Computed values

At the DFT (LDA) level, Pt7Ag [Fm-3m] (remark: doubtful: it includes the strain energy of another functional's geometry) shows a formation energy per atom of 0.0 eV atom⁻¹.
According to DFT (r2SCAN), AuAl2S3I [Cm] has a formation energy per atom of -0.9 eV atom⁻¹.
At the hybrid DFT (HSE06) level, Nb₂AlN [#194] shows a formation energy per atom of -0.8 eV atom⁻¹.
At the WC level, In₅GaP₃As₃ [#8] (remark: doubtful: it includes the strain energy of another functional's geometry) shows a formation energy per atom of -0.2 eV atom⁻¹.
According to DFT (r2SCAN), CoRhAg14 [Cmmm] (remark: doubtful: it includes the strain energy of another functional's geometry) has a formation energy per atom of 0.1 eV atom⁻¹.
At the rev-vdW-DF2 level, Pb₂SnI₆ [#166] shows a formation energy per atom of -0.9 eV atom⁻¹.
At the DFT-PBEsol level, V₄NbCN₄ [#160] shows a formation energy per atom of -1.1 eV atom⁻¹.
According to hybrid DFT (HSE06), BiAlCl₆ [#148] (remark: doubtful: it includes the strain energy of another functional's geometry) has a formation energy per atom of -1.2 eV atom⁻¹.